DFT results

- HfCuIn (P63mc, hexagonal): DFT (LDA) density of states within about 0.2 eV of the Fermi level 0.264 states/eV per atom